DFT results

With HSE06, we obtain for scheelite zirconium germanate (-1% biaxial strain in the (001) plane) a computed smallest direct gap of 6.166 eV, an energy relative to the unstrained cell of 3.414 meV/atom and a mean in-plane stress, positive in tension of -5.053 GPa.
With PET-OMAD-S (machine-learned potential), we obtain for α-boron (space group R-3m, no. 166) (+1.6% biaxial strain in the (11-20) plane) an energy relative to the unstrained cell of 5.858 meV/atom and a mean in-plane stress, positive in tension of 7.963 GPa.
With r2SCAN, we obtain for La4Tl2O (space group I4/mmm, no. 139) a volume of 30.1 Å³/atom.
Calculations on SiSb4Te7 (space group P-3m1, no. 164) with GW (G0W0@HSE06) (remark: doubtful) yield a computed band gap of 0.50 eV.
With r2SCAN+rVV10, we obtain for Ge3Te4 (space group R-3m, no. 166) a volume of 27.4 Å³/atom.
Calculations on NiCu6 (space group Fmmm, no. 69) with r2SCAN+rVV10 (remark: doubtful: it includes the strain energy of another functional's geometry) yield a formation energy of 0.05 eV/atom.
Calculations on La4As2SSe2 (space group C2/m, no. 12) (-2% uniaxial strain along [010]) with r2SCAN yield a density of states within about 0.2 eV of the Fermi level of 0.339 states/eV per atom, an energy relative to the unstrained cell of 2.530 meV/atom and a uniaxial stress, positive in tension of -1.317 GPa.
With PBEsol, we obtain for Li2MnCl4 (space group I-4, no. 82) a formation energy of -1.48 eV/atom.